Computed values

RPBE//r2SCAN+rVV10 predicts that pyridine adsorbed on bare Pt(111) (1.07 nm² cell) (remark: not checked against measurements; its electronic state is in doubt) has an adsorption energy of the intact molecule, negative when bound of 0.18 eV.
HSE06 (relaxed in HSE06) gives V_O defect in amorphous In-Ga-Zn oxide, In/Ga/Zn = 3/1/2 (sample #3 (168 atoms), Fermi level at the CBM, relative to ½O2) (remark: a learned potential made the glass; not checked against measurements) a formation energy of the most favorable site in the +2 charge state of 1.87 eV and a formation energy of the most favorable site in the 0 charge state of 2.43 eV.
rev-vdW-DF2//r2SCAN+rVV10 predicts that the reaction C5H4N* + H2O → pyridine + OH* at a full inhibitor layer of pyridine (bound by pyridine → C5H4N* + ½ H2; 4.5 per nm²) on TiN(100) (clean surface) (1.78 nm² of surface per supercell) (remark: r2SCAN+rVV10 missed its lab check on layers' densities and losses) has a transition-state energy relative to the adsorbed state of 0.25 eV, an ETS relative to the separated reactants of -0.59 eV, an adsorbed-product state energy with respect to the isolated reactants of -1.62 eV, a net reaction energy with reactants and products at infinite separation of -0.56 eV and an E_des of the gaseous product of 1.06 eV.
HSE06 gives a V_As centre in the near-interface region of Al2O3 on cation-terminated In0.5Ga0.5As(001) (in In0.5Ga0.5As, 4.8 Å from Al2O3/In0.5Ga0.5As interface 2, lower cation-terminated In0.5Ga0.5As(001) face, site coordinated by 2 Ga and 2 In) (remark: one site in one model) an integrated spin density in charge state +2 of 1 μB, a nearest In–In spacing across the vacancy for q = +2 of 4.35 Å and a Hirshfeld spin moment of the In atom carrying the most spin, charge state +2 of 0.38 μB.
rev-vdW-DF2 gives HI* → H* + I* on Co(0001) (remark: this method missed its lab check; no saddle was found on the path) a barrier along the proposed path, relative to the adsorbed reactant of 0.05 eV and a barrier along the proposed path, relative to the gas-phase reactant of -0.55 eV.
r2SCAN-D4//ωB97X-D3(BJ) predicts that the gas-phase dissociative electron attachment e⁻ + NbOCl3 → NbCl3 + O⁻ (remark: not checked against measurements) has a minimum energy thermochemically required for the reaction at 0 K of 6.18 eV.
scalar-relativistic CCSD(T) predicts that a neutral F atom interacting with a neutral Fe atom in vacuum (lowest-energy state found, zero impact parameter, as a function of c.m. collision energy) (remark: not checked against measurements) has a minimum approach distance at an energy of 1 eV of 1.319 Å, a minimum approach distance at an energy of 3 eV of 1.270 Å, a minimum approach distance at an energy of 10 eV of 1.158 Å, a minimum approach distance at an energy of 30 eV of 0.995 Å, a minimum approach distance at an energy of 100 eV of 0.758 Å and a minimum approach distance at an energy of 300 eV of 0.564 Å.
r²SCAN gives H_i in a-In-Ga-Zn-O (In:Ga:Zn = 2:1:1) (charge: -1, H–In bonds: 1.75 Å and 1.88 Å, nearest O to H: 2.46 Å) (remark: a learned potential made the glass; this method's wavenumbers just missed their lab check) a top harmonic frequency among the H vibrations of 1904 cm⁻¹ and a H Bader charge of -0.42 e.
r2SCAN+rVV10 on rescaled rev-vdW-DF2 geometries predicts that B-doped Cu(110) (one substitutional B in the topmost layer) (remark: the same calculation in rev-vdW-DF2 missed its lab check on pure metals) has a ΔE_sub (B from BH3(g) − 3/2 H2(g), Cu to Cu(s)) of -0.06 eV.
PBEsol predicts that the band of the symmetric Si-H stretch of SiH3 bonded to Si (one mode per cell) at the reacting site after the step Si2H6(g) → Si2H5* + H* (at an adatom and the nearest rest atom (bare Si and bare Si)) on clean Si(111)-2×2 with adatoms (computational cell 1.5 nm² in area) (remark: not checked against measurements; the product may have lower forms) has an IR intensity per cell with the field normal to the surface of 9.2 km/mol.
HSE06-D3(BJ)//r2SCAN+rVV10 predicts that the reaction N-H* + TiI4 → N-TiI3* + HI on a-Si3N4 slab terminated by NH2 (4.3 nm⁻²) and NH (4.3 nm⁻²) (1.16 nm² of surface per supercell) (remark: not checked against measurements; its edge-sharing tetrahedra may be unusually reactive; one patch of a glass that a learned potential made; other bonds change too; the slab has a lower form) has a net reaction energy with reactants and products at infinite separation of -0.95 eV.
ωB97M-V/SMD//B3LYP-D4 gives the intermediate in the aqueous oxidation of the Si-Si bond of SiF3-Si(SiH3)3 (a cluster model of silicon) by peracetic acid (3 further explicit waters, etchant at 1 mol/L, multistep oxidation; at this point: adduct) a Si–Si(leaving group) Wiberg bond index of 0.82, an IAO partial charge of the central Si of 1.68 e, an IAO charge q(Si) of the leaving atom of -0.26 e and a Wiberg bond index of the newly formed Si–O bond of 0.55.
r2SCAN ΔSCF predicts that an O atom (bonded to 2 Si at 1.61 to 1.63 Å with an angle of 146°; 5.3 Å into the amorphous SiO2 from the electrode's outer plane) in a stack of amorphous SiO2 between TaN(001) electrodes with 4.0 more O per nm² (remark: atoms' shifts narrowly missed their lab check; one small model of the interface; the shift's zero is unsure by a few tenths of an eV) has an O 1s core-electron binding energy shift (ΔCEBE), zeroed at the mean for amorphous SiO2 lying 3 to 5.5 Å from the metal of 0.20 eV.
r²SCAN predicts that a Zn atom (with a share of the trapped electrons; neighbours O at 1.92, 1.93 and 2.03 Å; nearest metal In at 2.65 Å; 4.23 Å from the defect) at interstitial H (charge -1; as a hydroxyl; nearest metals Ga at 2.5 Å, Zn at 2.6 Å, Zn at 2.7 Å, In at 2.7 Å and Zn at 2.8 Å) in amorphous InGaZnO4 (cooled at 270 K/ps) (remark: such values missed their lab check; a learned potential made the glass; it may ionize in a larger cell; metals trap two of the electrons, and in HSE06 such forms are almost never as stable as charge +1; includes a lasting rearrangement of the glass) has a ⁶⁷Zn quadrupolar coupling constant C_Q of -25.0 MHz and a ηQ of 0.44.
scalar-relativistic ωB97M-V gives a neutral Al atom interacting with a neutral Xe atom in vacuum (collision treated classically, repulsive wall only, lowest state found, as a function of relative translational energy) (remark: not checked against measurements) a MTCS at 100 eV of 4.50 Å², a MTCS at 300 eV of 2.50 Å², a MTCS at 1000 eV of 1.24 Å² and a MTCS at 3000 eV of 0.582 Å².
PBE0-D3(BJ)/SMD//B3LYP-D4 with no outer waters predicts that the complexation of aqueous [RuO(HO2)(O2)(OH)(H2O)] by H2O2 to form [RuO(HO2)2(O2)(H2O)] with loss of H2O (ligand, in any protonation state: peroxide) (remark: not checked against measurements, and ωB97M-V/SMD's mean absolute error on binding constants is 8.1 log units; a ligand is largely a radical, so the oxidation state is only formal) has a log K at 25 °C of 1.8.